First-principles data

| crystal | symmetry | method | elastic constant C44 [GPa] | Poisson's ratio (Hill average) | longitudinal speed of sound in a polycrystal [km/s] | transverse speed of sound in a polycrystal [km/s] | elastic Debye temperature [K] |
|---|---|---|---|---|---|---|---|
| Co6PtPd | P4/mmm, No. 123 | SevenNet-0 (machine-learned potential) | 64.33 | 0.360 | 4.438 | 2.075 | 302.9 |